{"compound": "ZnCdLi2", "space_group": "#216", "method": "r2SCAN+rVV10, for the best-conducting or the mean polarisation", "lowest plasmon excitation energy (polarization-averaged or polarized along the best-conducting direction) [eV]": 2.92}
{"compound": "In2SbTe", "space_group": "#166", "method": "r2SCAN, for the best-conducting or the mean polarisation", "lowest plasmon excitation energy (polarization-averaged or polarized along the best-conducting direction) [eV]": 14.01}
{"compound": "Ba3NaN", "space_group": "#194", "method": "r2SCAN+rVV10, for the best-conducting or the mean polarisation", "lowest plasmon excitation energy (polarization-averaged or polarized along the best-conducting direction) [eV]": 6.89}
{"compound": "bismuth antimonide", "space_group": "#38", "method": "r2SCAN, for the best-conducting or the mean polarisation", "lowest plasmon excitation energy (polarization-averaged or polarized along the best-conducting direction) [eV]": 5.68}
{"compound": "SrPd", "space_group": "Pm-3m", "method": "r2SCAN, for the best-conducting or the mean polarisation", "remark": "above a zero of ε1 at 0.55 eV that is too damped to count", "lowest plasmon excitation energy (polarization-averaged or polarized along the best-conducting direction) [eV]": 9.77}
{"compound": "LuTe2", "space_group": "Immm", "method": "r2SCAN+rVV10, for the best-conducting or the mean polarisation", "lowest plasmon excitation energy (polarization-averaged or polarized along the best-conducting direction) [eV]": 2.35}
{"compound": "Hg2AuSbF6", "space_group": "R3", "method": "r2SCAN+rVV10, for the best-conducting or the mean polarisation", "lowest plasmon excitation energy (polarization-averaged or polarized along the best-conducting direction) [eV]": 3.28}
{"compound": "CdLa2H2", "space_group": "#139", "system": "wavelength: 633, thickness: 10", "method": "r2SCAN, for the best-conducting or the mean polarisation", "lowest plasmon excitation energy (polarization-averaged or polarized along the best-conducting direction) [eV]": 1.01}
{"compound": "Sc3P", "space_group": "#62", "system": "wavelength: 633, thickness: 10", "method": "r2SCAN, for the best-conducting or the mean polarisation", "lowest plasmon excitation energy (polarization-averaged or polarized along the best-conducting direction) [eV]": 15.88}
{"compound": "NbLiTe2", "space_group": "#164", "method": "r2SCAN, for the best-conducting or the mean polarisation", "remark": "above a zero of ε1 at 0.99 eV that is too damped to count", "lowest plasmon excitation energy (polarization-averaged or polarized along the best-conducting direction) [eV]": 17.60}
{"compound": "B2 AuY", "method": "r2SCAN, for the best-conducting or the mean polarisation", "lowest plasmon excitation energy (polarization-averaged or polarized along the best-conducting direction) [eV]": 11.09}
{"compound": "Ga2MgLi", "space_group": "#139", "system": "wavelength: 207, thickness: 10", "method": "r2SCAN, for the best-conducting or the mean polarisation", "lowest plasmon excitation energy (polarization-averaged or polarized along the best-conducting direction) [eV]": 13.32}
{"compound": "BiSnNa2", "space_group": "#123", "method": "r2SCAN+rVV10, for the best-conducting or the mean polarisation", "lowest plasmon excitation energy (polarization-averaged or polarized along the best-conducting direction) [eV]": 3.45}
{"compound": "Sn5AgSb3P", "space_group": "#160", "method": "r2SCAN, for the best-conducting or the mean polarisation", "lowest plasmon excitation energy (polarization-averaged or polarized along the best-conducting direction) [eV]": 14.89}
{"compound": "TiScN2", "space_group": "#141", "system": "wavelength: 555, thickness: 200", "method": "PBEsol, for the best-conducting or the mean polarisation", "remark": "above a zero of ε1 at 1.92 eV that is too damped to count", "lowest plasmon excitation energy (polarization-averaged or polarized along the best-conducting direction) [eV]": 13.23}
{"compound": "YSbSe", "space_group": "#129", "method": "r2SCAN, for the best-conducting or the mean polarisation", "lowest plasmon excitation energy (polarization-averaged or polarized along the best-conducting direction) [eV]": 17.03}
{"compound": "413 MAX phase Ti4AlN3", "method": "r2SCAN, for the best-conducting or the mean polarisation", "remark": "above a zero of ε1 at 1.24 eV that is too damped to count", "lowest plasmon excitation energy (polarization-averaged or polarized along the best-conducting direction) [eV]": 13.58}
{"compound": "Sn2Li", "space_group": "#123", "method": "r2SCAN, for the best-conducting or the mean polarisation", "lowest plasmon excitation energy (polarization-averaged or polarized along the best-conducting direction) [eV]": 13.72}
{"compound": "Cd2PtLi2", "space_group": "#166", "system": "wavelength: 633, thickness: 10", "method": "r2SCAN, for the best-conducting or the mean polarisation", "lowest plasmon excitation energy (polarization-averaged or polarized along the best-conducting direction) [eV]": 6.59}
{"compound": "BiZnNa", "space_group": "#129", "method": "r2SCAN+rVV10, for the best-conducting or the mean polarisation", "remark": "above a zero of ε1 at 0.47 eV that is too damped to count", "lowest plasmon excitation energy (polarization-averaged or polarized along the best-conducting direction) [eV]": 12.31}
{"compound": "Ca2NiCd", "space_group": "Cmcm", "method": "r2SCAN, for the best-conducting or the mean polarisation", "lowest plasmon excitation energy (polarization-averaged or polarized along the best-conducting direction) [eV]": 9.18}
{"compound": "Mg3In", "space_group": "I4/mmm", "method": "r2SCAN, for the best-conducting or the mean polarisation", "lowest plasmon excitation energy (polarization-averaged or polarized along the best-conducting direction) [eV]": 11.45}
{"compound": "HgLi3Se", "space_group": "#129", "method": "r2SCAN+rVV10, for the best-conducting or the mean polarisation", "lowest plasmon excitation energy (polarization-averaged or polarized along the best-conducting direction) [eV]": 13.22}
{"compound": "D023 ZnCu3", "method": "r2SCAN, for the best-conducting or the mean polarisation", "lowest plasmon excitation energy (polarization-averaged or polarized along the best-conducting direction) [eV]": 10.42}